Calculated properties

Compound, Symmetry, Case, Functional, Remark, Result
CrMoO6, -, two-dimensional crystal, DFT-PBE, doubtful, average nearest-neighbor distance 1.706 Å; thickness t measured between outermost atomic centres 6.090 Å; lattice constant a 3.534 Å; b 4.099 Å; mean bond length between the Cr site and its 5 nearest neighbours 1.842 Å
ordered Ge1.5Si1.5N4, "P-6, #174", +3% axial strain in the [1-100] direction, PET-OMat-S (machine-learned potential), -, strain energy 8.329 meV atom⁻¹; applied uniaxial stress (σ > 0 for tension) 7.816 GPa
MnSe2O6, "P21/c, #14", "uniaxial ε_[001] = +3%, ε_⊥ = 0", LAK, -, directional harmonic mean hole mass ⟨1/m_h*⟩⁻¹ 3.083 m_e; maximum atom-resolved spin moment 2.900 Bohr magnetons
Al2InGa3As6, "P31m, #157", +0.8% isotropic strain within the (0001) plane, DFT-PBEsol, without LO-TO splitting, highest Γ-point phonon frequency 354 cm⁻¹